## barium manganese nickel arsenide BaMnNiAs2 [I-4m2]
HSE06 hybrid DFT results
computed band gap: 0.0 eV

## Ni2Zn intermetallic [Pnma]
r2SCAN meta-GGA results
ρλ product along the least favorable axis: 14.6 ×10⁻¹⁶ Ω m²
degree of transport spin polarisation: 40 %

## zirconium cobalt carbide Zr2Co6C [Fm-3m]
r2SCAN meta-GGA results
zirconium 4d occupation number per atom: 3.2
EF-referenced center of mass of the occupied Zr 4d partial DOS: -3.13 eV
cobalt 3d occupation number per atom: 7.9
EF-referenced center of mass of the occupied Co 3d partial DOS: -2.13 eV
carbon 2p occupation number per atom: 3.4
EF-referenced center of mass of the occupied C 2p partial DOS: -6.12 eV

## LaPtGa [P-6m2]
r2SCAN meta-GGA results
density of states at the Fermi level with spin-orbit coupling: 0.62 per eV per atom

## cesium rubidium copper arsenide Cs3RbCu2As2 [Pm]
HSE06 hybrid DFT results
computed band gap: 1.5 eV

## Ti2PdPt intermetallic [P4/mmm]
r2SCAN meta-GGA results
orbital-resolved DOS at EF for Ti 3d (eV⁻¹ per Ti atom): 1.01
orbital-resolved DOS at EF for Pd 4d (eV⁻¹ per Pd atom): 0.23
orbital-resolved DOS at EF for Pt 5d (eV⁻¹ per Pt atom): 0.22

## Th2N2Te [I4/mmm]
r2SCAN meta-GGA results
mean Bader charge on thorium atoms: 2.37 e
mean Bader charge on nitrogen atoms: -1.73 e
mean Bader charge on tellurium atoms: -1.28 e

## BaSeO3 [P2_1/m]
r2SCAN meta-GGA results
mean Ba Bader volume: 24.2 Å3
mean Se Bader volume: 14.7 Å3
mean O Bader volume: 16.2 Å3

## lanthanum hafnium oxide La2HfO5 [Pnma]
r2SCAN meta-GGA results
oxygen 2p occupation number per atom: 4.8
occupied O 2p band center relative to the valence band maximum: -1.51 eV

## C14H22O4 [P2_1]
r²SCAN+rVV10 results
DOS effective mass md* of the conduction band: 3.1 m0
Nc at room temperature: 1.4e+20 cm^-3
energy distance from the lowest conduction band to the next: 0.03 eV
mh*: 17 m0
density-of-states mass md* for holes: 15 m0
hole effective density of states (Nv) at room temperature: 1.5e+21 cm^-3

## Pt12AgIn3 [P4/mmm]
r2SCAN meta-GGA results
DOS at EF: 0.94 per eV per atom

## La3Y2In3 intermetallic [Immm]
r2SCAN meta-GGA results
absorption cross section per particle volume (C_abs/V) for a small sphere immersed in water, 400 to 700 nm: 18 μm²/μm³
absorption cross section per particle volume (C_abs/V) for a small sphere immersed in water, 700 to 1350 nm: 4.5 μm²/μm³